ZrO₂ (amorphous) contacted on both sides by TiN(001), Zr atom (bonded to 5 O at 1.97 to 2.20 Å; 3.4 Å into the amorphous ZrO2 from the electrode's outer plane) in a stack by r2SCAN (remark: one small model of the interface; the stack has a lower, rebuilt form) → Zr Bader charge (ground state) 2.62 e, electron gain on the core-hole atom in bands within about 1 eV of the Fermi level 0.79
interstitial F in loosely packed, low-density amorphous InGaZnO₄ (4.75 g/cm³), mean over sites, Fermi level at the conduction band minimum, against ½F2 by r2SCAN (remark: a learned potential made the glass; not checked against measurements) → formation energy at charge -1 -3.40 eV